First-principles data

Task: estimate the r2SCAN+rVV10 result for the reaction Si-C + HF → Si-F + H-C of one molecule with one Si-C bond in amorphous Si-O-C network in which 9% of the atoms are C and none are H (model stoichiometry Si$_{42}$C$_{10}$O$_{64}$) (at one 2.05 Å bond picked for a low transition state, with the attacked Si bonded to 2 O and 2 C, and the leaving C to 4 Si at angles of 100°, 101° and 113° to the bond, before the molecule comes) (remark: the glass is a bond-switching model).
Answer: q$_{Bader}$(attacked Si) 2.95 e and Bader charge of the leaving carbon -2.66 e

Q: What does r2SCAN+rVV10 give for the reaction Si-C + HBr → Si-Br + H-C of one molecule with one Si-C bond in SiBCN (amorphous, 8 at% H, model formula Si$_{28}$B$_{24}$N$_{54}$C$_{8}$H$_{10}$) (final state, single site selected for low E$_{TS}$, initially d(Si–C) = 1.93 Å, attacked Si bonded to 3 N + 1 C, leaving C to 2 B + 2 Si at θ = 95°, 112°, 129° from this bond) (remark: the glass is a bond-switching model)?
A: The q$_{Bader}$(attacked Si) is 2.94 e, the Bader charge of the leaving carbon is -1.92 e, the q$_{Bader}$(Br of the molecule) is -0.69 e and the Bader charge on the transferred H atom is -0.04 e.

Task: estimate the r2SCAN+rVV10 result for the reaction Si-C + NH3 → Si-NH2 + H-C of one molecule with one Si-C bond in amorphous Si$_{40}$C$_{44}$H$_{60}$ (SiC:H, [H] = 42 at.%) (at one 1.91 Å bond picked as typical, with the attacked Si bonded to 4 C, and the leaving C to 1 H and 3 Si at angles of 107°, 111° and 115° to the bond, with the molecule beside it, before it reacts) (remark: the glass is a bond-switching model).
Answer: q$_{Bader}$(attacked Si) 2.72 e, Bader charge of the leaving carbon -2.08 e, q$_{Bader}$(N of the molecule) -1.15 e and Bader charge on the transferred H atom 0.39 e

Q: What does r2SCAN+rVV10 give for the reaction Si-O + HF → Si-F + H-O of one molecule with one Si-O bond in organosilicate glass (SiCOH) with one methyl group to three Si (modelled as Si30C10O55H30) (at one 1.63 Å bond picked for a low product, with the attacked Si bonded to 3 O and 1 C, and the leaving O to 2 Si at an angle of 151° to the bond, in the product) (remark: the glass is a bond-switching model)?
A: The q$_{Bader}$(attacked Si) is 3.15 e, the Bader charge of the leaving oxygen is -1.47 e, the q$_{Bader}$(F of the molecule) is -0.86 e and the Bader charge on the transferred H atom is 0.66 e.

Task: estimate the r2SCAN+rVV10 result for the reaction Si-O + HF → Si-F + H-O of one molecule with one Si-O bond in SiOCN (amorphous, 11 at% H, model formula Si$_{40}$O$_{40}$N$_{18}$C$_{10}$H$_{14}$) (at one 1.66 Å bond picked as typical, with the attacked Si bonded to 2 O, 1 N and 1 C, and the leaving O to 2 Si at an angle of 120° to the bond, with the molecule beside it, before it reacts) (remark: the glass is a bond-switching model).
Answer: q$_{Bader}$(attacked Si) 3.07 e, Bader charge of the leaving oxygen -1.63 e, q$_{Bader}$(F of the molecule) -0.81 e and Bader charge on the transferred H atom 0.76 e

Task: estimate the r2SCAN+rVV10 result for the reaction Si-O + HF → Si-F + H-O of one molecule with one Si-O bond in compacted amorphous SiO$_{2}$ (at one typical 1.62 Å bond of the attacked SiO4 unit, leaving O shared by 2 Si with a bond angle of 139°, product-state values) (remark: the glass is a bond-switching model; the attacked bond doesn't fully break).
Answer: q$_{Bader}$(attacked Si) 3.28 e, Bader charge of the leaving oxygen -1.52 e, q$_{Bader}$(F of the molecule) -0.87 e and Bader charge on the transferred H atom 0.68 e

Task: estimate the r2SCAN+rVV10 result for the reaction Si-CH3 + HF → Si-F + CH4 of one molecule with one Si-CH3 bond in porous organosilicate glass (SiCOH) with two methyl groups to three Si (modelled as Si27C18O45H54) (at one 1.84 Å bond picked for a low transition state, with the attacked Si bonded to O at 1.62, O at 1.62, O at 1.63 and C at 1.84 Å, and the leaving C to H at 1.09, H at 1.10, H at 1.10 and Si at 1.84 Å at angles of 110°, 111° and 111° to the bond, before the molecule comes) (remark: the glass is a bond-switching model).
Answer: q$_{Bader}$(attacked Si) 3.15 e and Bader charge of the leaving carbon -0.72 e

Q: What does r2SCAN+rVV10 give for the reaction Si-N + HF → Si-F + H-N of one molecule with one Si-N bond in hydrogenated silicon-rich silicon nitride (SRN, a-SiN:H, H atomic fraction 13%) represented by Si$_{52}$N$_{56}$H$_{16}$ (TS, one representative scissile bond (originally 1.75 Å), attacked Si centre bound to 4 N, leaving-group N bound to 3 Si at 118° and 127° to the scissile bond) (remark: the glass is a bond-switching model; the attacked bond doesn't fully break; a higher saddle may lie on the way)?
A: The q$_{Bader}$(attacked Si) is 3.06 e, the Bader charge of the leaving nitrogen is -2.12 e, the q$_{Bader}$(F of the molecule) is -0.83 e and the Bader charge on the transferred H atom is 0.55 e.

Task: estimate the r2SCAN+rVV10 result for the reaction Si-OH + HF → Si-F + H2O of one molecule with one Si-OH bond in a-SiO$_{2}$ with OH:Si = 1:6 (Si$_{36}$O$_{75}$H$_{6}$ cell) (at one 1.61 Å bond picked as typical, with the attacked Si bonded to 4 O, and the leaving O to 1 H and 1 Si at an angle of 127° to the bond, at the transition state) (remark: the glass is a bond-switching model; the highest of 2 saddles).
Answer: q$_{Bader}$(attacked Si) 3.27 e, Bader charge of the leaving oxygen -1.43 e, q$_{Bader}$(F of the molecule) -0.81 e and Bader charge on the transferred H atom 0.69 e

Task: estimate the r2SCAN+rVV10 result for the reaction Si-H + H2S → Si-SH + H2 of one molecule with one Si-H bond in hydrogenated amorphous silicon nitride (SiN:H) with 20% H (modelled as Si44N62H26) (at one 1.48 Å bond picked as typical, with the attacked Si bonded to 2 H and 2 N, and the leaving H to 1 Si, with the molecule beside it, before it reacts) (remark: the glass is a bond-switching model; other bonds change too).
Answer: q$_{Bader}$(attacked Si) 2.88 e, Bader charge of the leaving hydrogen -0.67 e, q$_{Bader}$(S of the molecule) -0.19 e and Bader charge on the transferred H atom 0.10 e

Task: estimate the r2SCAN+rVV10 result for the reaction Si-O + HF → Si-F + H-O of one molecule with one Si-O bond in PSG with a 1:8 P:Si atomic ratio (modeled as Si$_{32}$P$_{4}$O$_{74}$) (at one typical 1.62 Å bond of the attacked SiO4 unit, leaving O shared by 2 Si with a bond angle of 148°, product-state values) (remark: the glass is a bond-switching model).
Answer: q$_{Bader}$(attacked Si) 3.28 e, Bader charge of the leaving oxygen -1.46 e, q$_{Bader}$(F of the molecule) -0.85 e and Bader charge on the transferred H atom 0.66 e

Q: What does r2SCAN+rVV10 give for the reaction Si-H + HBr → Si-Br + H2 of one molecule with one Si-H bond in hydrogenated a-SiCN containing 39 atom % H (Si$_{36}$N$_{22}$C$_{28}$H$_{54}$ supercell) (at one 1.5 Å bond picked for a low transition state, with the attacked Si bonded to 1 H, 2 N and 1 C, and the leaving H to 1 Si, with the molecule beside it, before it reacts) (remark: the glass is a bond-switching model)?
A: The q$_{Bader}$(attacked Si) is 2.92 e, the Bader charge of the leaving hydrogen is -0.66 e, the q$_{Bader}$(Br of the molecule) is -0.26 e and the Bader charge on the transferred H atom is 0.20 e.

Q: What does r2SCAN+rVV10 give for the reaction Si-O + HF → Si-F + H-O of one molecule with one Si-O bond in amorphous Si$_{2}$N$_{2}$O network (at one 1.64 Å bond picked as typical, with the attacked Si bonded to 1 O and 3 N, and the leaving O to 2 Si at an angle of 122° to the bond, before the molecule comes) (remark: a learned potential made the glass)?
A: The q$_{Bader}$(attacked Si) is 3.11 e and the Bader charge of the leaving oxygen is -1.64 e.

Task: estimate the r2SCAN+rVV10 result for the reaction Si-O + HF → Si-F + H-O of one molecule with one Si-O bond in a-SiOₓ (x = 1.5, Si$_{44}$O$_{66}$ model) (at one 1.65 Å bond picked for a low product, with the attacked Si bonded to 2 O and 2 Si, and the leaving O to 2 Si at an angle of 153° to the bond, before the molecule comes) (remark: the glass is a bond-switching model).
Answer: q$_{Bader}$(attacked Si) 1.64 e and Bader charge of the leaving oxygen -1.64 e

Q: What does r2SCAN+rVV10 give for the reaction Si-O + H2O → Si-OH + H-O of one molecule with one Si-O bond in amorphous Al$_{2}$SiO$_{5}$ network (at one 1.66 Å bond picked as typical, with the attacked Si bonded to 4 O, and the leaving O to 1 Si and 2 Al at angles of 106° and 116° to the bond, before the molecule comes) (remark: a learned potential made the glass)?
A: The q$_{Bader}$(attacked Si) is 3.22 e and the Bader charge of the leaving oxygen is -1.66 e.

Task: estimate the r2SCAN+rVV10 result for the reaction Si-O + HF → Si-F + H-O of one molecule with one Si-O bond in a-SiOₓ (x = 1.75, Si$_{40}$O$_{70}$ model) (at one 1.63 Å bond picked as typical, with the attacked Si bonded to 3 O and 1 Si, and the leaving O to 2 Si at an angle of 147° to the bond, at the transition state) (remark: the glass is a bond-switching model; the attacked bond doesn't fully break).
Answer: q$_{Bader}$(attacked Si) 2.38 e, Bader charge of the leaving oxygen -1.55 e, q$_{Bader}$(F of the molecule) -0.83 e and Bader charge on the transferred H atom 0.68 e

Q: What does r2SCAN+rVV10 give for the reaction Si-C + NH3 → Si-NH2 + H-C of one molecule with one Si-C bond in hydrogenated a-SiCN containing 21 atom % H (Si$_{46}$N$_{32}$C$_{26}$H$_{28}$ supercell) (at one 1.91 Å bond picked as typical, with the attacked Si bonded to 2 N and 2 C, and the leaving C to 4 Si at angles of 98°, 118° and 137° to the bond, before the molecule comes) (remark: the glass is a bond-switching model)?
A: The q$_{Bader}$(attacked Si) is 2.79 e and the Bader charge of the leaving carbon is -2.70 e.

Q: What does r2SCAN+rVV10 give for the reaction Si-F + HCl → Si-Cl + HF of one molecule with one Si-F bond in fluorosilicate glass (SiOF) with 7% F (modelled as Si36F8O68) (at one 1.58 Å bond picked as typical, with the attacked Si bonded to F at 1.58, O at 1.60, O at 1.60 and O at 1.62 Å, and the leaving F to 1 Si, before the molecule comes) (remark: the glass is a bond-switching model)?
A: The q$_{Bader}$(attacked Si) is 3.28 e and the Bader charge of the leaving fluorine is -0.84 e.

Task: estimate the r2SCAN+rVV10 result for the reaction Si-C + H2 → Si-H + H-C of one molecule with one Si-C bond in amorphous organosilicate dielectric (SiCOH) with a CH$_{2}$ bridge fraction of 0.25 (model composition Si$_{32}$C$_{16}$O$_{48}$H$_{32}$) (pristine host without the molecule, one typical scissile bond (1.87 Å), target Si bearing 1 O and 3 C, leaving-group C attached to 2 H and 2 Si at 109°, 110° and 116° to the scissile bond) (remark: the glass is a bond-switching model).
Answer: q$_{Bader}$(attacked Si) 2.92 e and Bader charge of the leaving carbon -1.44 e

Task: estimate the r2SCAN+rVV10 result for the reaction Si-H + H2 → Si-H + H2 of one molecule with one Si-H bond in hydrogenated amorphous Si network (H$_{12}$Si$_{108}$) in which 10% of the atoms are H (at one 1.5 Å bond picked as typical, with the attacked Si bonded to H at 1.50, Si at 2.33, Si at 2.35 and Si at 2.48 Å, and the leaving H to 1 Si, at the transition state) (remark: a learned potential made the glass; other bonds change too).
Answer: q$_{Bader}$(attacked Si) 0.71 e, Bader charge of the leaving hydrogen -0.31 e, Bader charge of the molecule's attacking hydrogen -0.46 e and Bader charge on the transferred H atom 0.07 e

Task: estimate the r2SCAN+rVV10 result for the reaction Si-N + H2O → Si-OH + H-N of one molecule with one Si-N bond in amorphous Si$_{4}$O$_{5}$N$_{2}$ network (at one 1.84 Å bond picked for a low transition state and for a low product, with the attacked Si bonded to 3 O and 1 N, and the leaving N to 3 Si at angles of 110° and 142° to the bond, at the transition state) (remark: a learned potential made the glass).
Answer: q$_{Bader}$(attacked Si) 3.18 e, Bader charge of the leaving nitrogen -2.21 e, q$_{Bader}$(O of the molecule) -1.37 e and Bader charge on the transferred H atom 0.66 e